Relaxed structures from a DFT study of an O vacancy near the interface of HfO2 on GaN(0001)

They can include metastable forms and reference structures, such as a clean host or a free molecule. Learned potentials proposed many of the starting structures, and made any amorphous part.

A reaction's end (Ga75H5Hf36N75O72, charge +1), relaxed in HSE06:
263
Lattice="11.4785 0 0 -0.4415 11.47 0 0.3635 -0.1144 23.3649" pbc="T T T"
N 6.718 0.418 0.098
N 8.938 2.591 0.072
N 5.781 3.359 0.075
N 2.564 3.975 0.111
N 10.973 4.718 0.146
N 4.889 6.378 0.115
N 10.247 7.87 0.096
N 0.988 10.252 0.112
N 0.571 1.586 0.174
N 1.832 7.021 0.16
N 6.995 8.63 0.209
N 4.161 9.337 0.219
N 8.008 5.631 0.272
N 9.327 10.921 0.34
N 3.661 0.973 0.363
Ga 4.375 4.557 0.722
Ga 0.55 8.429 0.713
Ga 8.814 9.074 0.738
Ga 8.482 0.837 0.803
Ga 10.723 2.903 0.817
Ga 7.546 3.781 0.786
Ga 1.257 5.254 0.815
Ga 9.832 6.104 0.834
Ga 2.79 10.591 0.77
Ga 5.386 1.614 0.887
Ga 2.244 2.197 0.902
Ga 3.553 7.599 0.908
Ga 5.837 10.073 0.854
Ga 6.633 6.853 0.951
Ga -0.337 11.383 0.993
N 4.447 4.563 2.721
N 0.514 8.385 2.714
N 8.885 9.127 2.734
N 8.471 0.755 2.764
N 5.38 1.532 2.815
N 2.27 2.251 2.834
N 10.678 2.994 2.786
N 7.578 3.806 2.757
N 1.358 5.306 2.771
N 9.78 6.092 2.784
N 3.58 7.609 2.828
N 5.827 9.967 2.804
N 2.731 10.659 2.763
N 6.667 6.844 2.853
N -0.372 11.41 2.888
Ga 6.715 0.265 3.439
Ga 3.608 0.971 3.416
Ga 8.905 2.528 3.419
Ga 5.802 3.327 3.404
Ga 2.7 4.05 3.414
Ga 11.085 4.79 3.42
Ga 8.024 5.577 3.438
Ga 4.892 6.322 3.436
Ga 1.797 7.094 3.408
Ga 10.227 7.883 3.391
Ga 7.132 8.655 3.417
Ga 4.058 9.41 3.41
Ga 0.983 10.133 3.431
Ga 9.313 10.906 3.421
Ga 0.505 1.743 3.469
N 6.712 0.23 5.383
N 3.608 0.982 5.367
N 0.504 1.754 5.408
N 8.908 2.519 5.382
N 5.817 3.301 5.361
N 2.712 4.053 5.376
N 11.097 4.803 5.383
N 8.023 5.578 5.392
N 4.918 6.339 5.383
N 1.818 7.096 5.372
N 10.224 7.869 5.361
N 7.138 8.633 5.372
N 4.052 9.392 5.367
N 0.96 10.15 5.385
N 9.333 10.918 5.377
Ga 8.474 0.734 6.025
Ga 5.379 1.504 5.974
Ga 2.278 2.257 5.997
Ga 10.666 3.031 6.047
Ga 7.587 3.791 6.016
Ga 4.483 4.558 6.002
Ga 1.377 5.317 6.022
Ga 9.791 6.088 6.027
Ga 6.688 6.854 6.011
Ga 3.587 7.613 6
Ga 0.502 8.37 6.017
Ga 8.9 9.136 6.016
Ga 5.816 9.907 5.998
Ga 2.73 10.665 5.996
Ga 11.104 11.432 6.005
N 5.394 1.488 7.917
N 2.282 2.255 7.947
N 4.502 4.554 7.949
N 5.814 9.894 7.949
N 2.731 10.667 7.945
N 11.552 -0.019 7.961
N 8.483 0.723 7.987
N 10.679 3.032 8.015
N 7.605 3.781 7.977
N 1.377 5.314 7.995
N 9.792 6.08 7.996
N 6.687 6.854 7.975
N 3.587 7.607 7.967
N 0.499 8.372 7.975
N 8.902 9.138 7.973
Ga 3.629 0.99 8.536
Ga 2.734 4.036 8.548
Ga 6.7 0.203 8.564
Ga 0.527 1.755 8.635
Ga 8.927 2.5 8.633
Ga 5.824 3.261 8.55
Ga 8.016 5.581 8.597
Ga 4.916 6.339 8.596
Ga 1.823 7.103 8.605
Ga 10.21 7.869 8.635
Ga 7.14 8.641 8.621
Ga 4.051 9.393 8.581
Ga 0.955 10.173 8.554
Ga 9.37 10.908 8.618
Ga 11.095 4.806 8.691
N 6.71 0.174 10.514
N 3.67 0.995 10.467
N 5.835 3.242 10.491
N 2.77 4.026 10.489
N 4.038 9.399 10.543
N 0.959 10.183 10.491
N 0.572 1.763 10.615
N 8.922 2.472 10.629
N 7.995 5.575 10.557
N 4.891 6.338 10.571
N 1.804 7.102 10.597
N 10.205 7.882 10.591
N 7.131 8.65 10.579
N 9.398 10.907 10.582
N 11.101 4.812 10.705
Ga 8.462 0.641 11.09
Ga 2.385 2.253 11.107
Ga 7.573 3.777 11.072
Ga 4.524 4.511 11.116
Ga 1.46 5.26 11.13
Ga 0.481 8.442 11.111
Ga 2.721 10.706 11.073
Ga 11.595 -0.037 11.218
Ga 5.422 1.467 11.156
Ga 6.68 6.875 11.151
Ga 3.573 7.639 11.173
Ga 5.785 9.906 11.21
Ga 9.732 6.122 11.284
Ga 8.893 9.143 11.327
Ga 10.698 2.994 11.441
O 2.064 5.27 12.948
H 8.821 9.283 12.884
O 2.536 11.022 12.867
O 5.466 1.211 12.971
O 2.58 2.363 13.019
O 7.553 3.695 12.986
O 4.76 4.196 12.959
O 9.314 6.401 13.047
O 6.399 6.869 13.002
O 0.651 8.638 12.993
O 0.345 0.042 13.097
O 8.322 0.54 13.051
O 3.398 7.881 13.067
O 5.679 9.868 13.097
Hf 8.806 2.343 13.783
Hf 0.753 1.864 13.917
Hf 1.554 7.055 13.872
Hf 3.955 0.849 14.137
Hf 6.352 5.071 14.067
H 10.382 4.169 14.187
Hf 5.115 8.007 14.191
Hf 3.291 4.325 14.35
Hf 1.269 10.19 14.331
Hf 6.82 10.96 14.479
O 4.669 6.06 14.627
O 9.571 4.124 14.721
O 11.442 6.036 14.676
Hf 9.447 6.388 14.972
O 6.812 8.956 15.015
O 1.862 0.807 15.128
O 1.409 3.446 15.099
O 10.49 1.766 15.159
O 3.135 10.531 15.18
O 2.397 5.923 15.426
O 5.693 0.434 15.533
O 7.878 2.036 15.491
O 3.933 2.499 15.461
O 7.514 6.06 15.498
O 1.501 8.306 15.464
O 5.924 4.087 15.781
O -0.135 10.168 15.782
O 8.482 10.821 15.804
O 4.279 8.43 16.121
O 9.669 8.043 16.19
Hf 0.673 4.963 16.305
Hf 10.731 0.2 16.605
Hf 6 2.265 16.729
Hf 7.859 9.008 16.716
Hf 9.338 3.13 16.798
O 9.867 5.291 16.801
Hf 4.227 10.441 16.882
Hf 2.968 7.168 16.98
Hf 2.526 2.209 17.064
Hf -0.002 8.618 17.201
O 6.226 10.173 17.199
O 2.424 4.327 17.305
O 4.644 5.908 17.31
Hf 6.673 5.486 17.41
O 0.812 1.237 17.504
O 0.667 6.605 17.476
O 7.547 3.504 17.552
O 11.317 3.633 17.555
O 3.542 0.532 17.732
O 6.982 7.513 17.812
O 9.773 1.508 17.916
O 2.002 8.907 17.887
O 4.422 2.84 18.104
O 10.56 10.24 18.141
O 6.106 0.928 18.344
O 8.173 9.618 18.714
Hf 3.807 4.766 18.781
Hf 10.313 5.639 18.809
O 8.358 5.798 18.854
O 4.39 9.879 18.868
O 3.027 6.727 19.038
O 10.399 7.678 19.074
Hf 11.51 2.301 19.169
O 5.843 4.856 19.224
Hf 6.36 10.592 19.228
O 2.074 2.773 19.296
O 10.087 3.758 19.64
Hf 4.347 1.16 19.65
Hf 7.889 7.61 19.716
Hf 2.835 8.919 19.734
Hf 9.639 10.5 19.96
O 11.406 0.576 20.249
O 6.408 8.906 20.432
O 2.336 10.694 20.407
O 8.363 0.199 20.451
O 5.565 2.519 20.69
O 5.724 0.089 20.771
O 1.35 5.124 20.814
O 3.893 4.712 20.933
O 1.341 7.889 20.863
O 10.056 5.925 21.044
O 9.03 8.743 20.991
Hf 6.149 4.434 21.14
O 3.993 7.909 21.119
O 6.875 6.469 21.173
O 11.144 9.886 21.24
O 2.952 1.502 21.289
O 11.655 2.837 21.28
O 7.933 3.445 21.272
Hf 10.826 7.834 21.306
Hf 2.115 3.352 21.449
Hf 7.111 1.388 21.541
Hf 2.629 6.44 21.47
Hf 1.425 -0.042 21.618
Hf 10.002 3.95 21.674
Hf 5.764 8.02 22.087
H 8.265 5.753 22.648
H 3.986 0.963 22.713
H 9.791 10.803 22.696
